Computed values

optB86b-vdW run on 4-layer InSe slab in the AbbA/BccB/CbbC/BaaB stacking order, atomic planes listed from the bottom, A/B/C for anions and a/b/c for cations (remark: not checked against measurements; sensitive to the choice of valence shells) finished: Eb per interface = 18.72 meV/Å²
binary-encounter-Bethe (BEB) theory on G0W0 levels//ωB97X-D3(BJ) run on gaseous Si(O)HMe, name: hydrido(methyl)oxosilicon (remark: not checked against measurements) finished: total ionisation cross section σ_ion for 100 eV electrons = 8.03 Å², total ionisation cross section σ_ion for 200 eV electrons = 6.40 Å², total ionisation cross section σ_ion for 500 eV electrons = 3.76 Å², total ionisation cross section σ_ion for 1000 eV electrons = 2.28 Å²
r2SCAN meta-GGA run on amorphous indium zinc oxide with an atomic In:Zn ratio of 1:1, Zn atom (neighbours O at 1.85 and 1.94 Å; H at 1.58 Å; nearest metal Zn at 2.88 Å; 1.58 Å from the defect) at an O vacancy with one H 2.0 Å away (charge -1; as H on metal; the missing O was bonded to 1 In and 3 Zn; the metals nearest to the vacant site are In at 1.6 Å, Zn at 1.9 Å, Zn at 2.1 Å, Zn at 2.6 Å and Zn at 3.3 Å) (remark: such values missed their lab check; a learned potential made the glass; it may ionize in a larger cell; metals trap two of the electrons, and in HSE06 such forms are almost never as stable as charge +1) finished: ⁶⁷Zn NMR quadrupolar coupling parameter C_Q = 54.7 MHz, electric-field-gradient (EFG) asymmetry η = 0.48
rev-vdW-DF2 run on reaction MoF6* + SiI3* → MoF5* + SiFI3* on Si-terminated hexagonal MoSi2(10-11) (remark: this method puts whole depositions too far uphill; the surface itself rearranges; an adsorbate has partly split) finished: energy of reaction with all species adsorbed separately = 0.06 eV
r2SCAN meta-GGA run on amorphous indium gallium oxide with an atomic In:Ga ratio of 1:1, O atom (neighbours Ga at 1.88 Å (which has 4 O), In at 2.09 Å (6 O), In at 2.21 Å (4 O); 2.35 Å from the defect) at an O vacancy with one H 2.1 Å away (charge -1; as H on metal; the missing O was bonded to 1 In and 2 Ga; the metals nearest to the vacant site are Ga at 1.4 Å, In at 1.7 Å, Ga at 2.5 Å, Ga at 3.4 Å and Ga at 3.4 Å) (remark: not checked against measurements; a learned potential made the glass; the structure isn't a minimum in HSE06; metals trap two of the electrons, and in HSE06 such forms are almost never as stable as charge +1; without the cell's charged background, about 0.2 eV higher per unit of positive charge; with the core hole its sign may differ) finished: ΔEB(O 1s, initial state) with respect to the pristine-film O average = -0.63 eV, initial-state O 1s core-level binding energy shift relative to the same atom in the defect-free structure = -0.87 eV
r2SCAN on r2SCAN+rVV10 geometries run on hydroxylated monoclinic HfO2(-111), with 2.3 terminal OH and 2.3 bridging OH per nm², surface Hf atom (bonded to 6 O, and to N of the adsorbate; 1.5 Å below the adsorbate-free surface's top heavy atom; one of 2 alike) beside intact adsorbed Sn(NMe2)4, coverage 0.76 per nm² (remark: at best metastable, as a reacted form is lower) finished: Q_Bader of Hf (ground state) = 2.65 e, Bader charge of Hf with the core hole (hole charge included) = 2.78 e, max–min spread in initial-state Hf 4f7/2 chemical shifts among like atoms = 0.18 eV
HSE06 (partly with r2SCAN force constants) + T-matrix run on C in Fd-3m, #227, Cr_C defect, -1 charge state with 1 unpaired e⁻ (remark: not checked against measurements; leaves out scattering by the defect's spin or reorientation; rough, as its electronic state depends on the k-points) finished: ν_res, lowest resonant scattering frequency of phonons, sharp or broad, from phase shifts = 7.4 THz
HSE06 hybrid DFT run on Si dangling bond backed by N_2O, with added S, in the interface region of Si4O5N2 on a Si(001) substrate, d_int = 1.9 Å (in a-Si4O5N2, from interface #1) (remark: one site in one model; this method missed its lab check) finished: Fermi-contact term A_iso for S-33, atom of highest spin density, q = 0 = 15.0 MHz
r2SCAN on r2SCAN+rVV10 geometries run on amorphous GeS2, reaction S-S + H2O → S-OH + H-S of one molecule with one S-S bond, lowest found in a search over such bonds (remark: barely checked against measurements; a learned potential made the glass; probably about 0.2 eV too low, to judge by coupled cluster on molecules) finished: transition-state energy relative to the gas-phase molecule and pristine glass = 1.85 eV
DD-r2SCAN run on beta-Si3N4 in P63/m, vacancy of N next to interstitial H, on the N site with 3 Si neighbours at a mean 1.73 Å, net spin 1 μB at charge +1 and 0 μB at charge 0, in a metastable form at charge 0 (remark: one charge is never the lowest (negative U); a lower electronic state was found; such barriers missed their lab check, and real ones can be far lower) finished: Marcus barrier for conduction-band electron capture by the +1 charge state = 1.42 eV, classical hole capture barrier at charge 0 from the configuration coordinate diagram = 0.25 eV, ΔEb for h⁺ capture (Marcus), initial charge state 0 = 0.13 eV
PW6B95-D3(BJ)//ωB97X-D3(BJ) run on reactant complex (RC) for the ligand-exchange reaction MoF5 + SiH(CH3)3 → MoHF4 + SiF(CH3)3 in the gas phase, S = 1/2 (remark: not checked against measurements) finished: H_rel (298 K, separated reactants as zero) = -54.4 kJ/mol
HSE06 ΔSCF on r2SCAN geometries run on amorphous indium gallium oxide with an atomic In:Ga ratio of 1:2, O atom (neighbours Ga at 1.86 Å (which has 5 O), Ga at 1.93 Å (5 O), In at 2.44 Å (6 O); 2.87 Å from the defect) at an O vacancy (charge +2; the missing O was bonded to 1 In and 2 Ga; nearest metals Ga at 2.1 Å, Ga at 2.4 Å, Ga at 2.8 Å, In at 3.2 Å and Ga at 3.4 Å) (remark: not checked against measurements; a learned potential made the glass; includes a lasting rearrangement of the glass; without the cell's charged background, about 0.2 eV higher per unit of positive charge) finished: O 1s core-level binding energy shift relative to the O average in the defect-free film = -0.62 eV